Calculated properties

r2SCAN meta-GGA gives Nb_Mg-doped MgZnO2 (Pmc21) at 12.5% site fraction, 2.6×10²¹ Nb/cm³ (ordered-alloy model without spin-orbit coupling, periodic arrangement of neutral dopant atoms, undoped bulk r2SCAN cell dimensions) (remark: not checked against measurements) a band center of the minority-spin Nb d impurity band in the conduction band relative to E_VBM of 5.93 eV, a bottom of the minority-spin Nb d level in the conduction band above the valence band edge of 5.42 eV, an upper edge of the minority-spin Nb d resonance in the conduction band relative to the VBM of 7.38 eV, a fractional occupation of the conduction-band Nb d level in the minority spin channel of 0.0 % and a minority-spin Nb d conduction-band level weight on Nb of 59 %.